First-principles data

1. gaseous CrO2Et2⁻, doublet, anion of: diethyldioxochromium: ωB97X-D3(BJ) Cr-O distance (center to ligand) 1.594 Å, Cr-C distance (center to ligand) 2.026 Å, C-Cr-C angle 96 degrees, C-Cr-O angle 108 degrees, O-Cr-O angle 125 degrees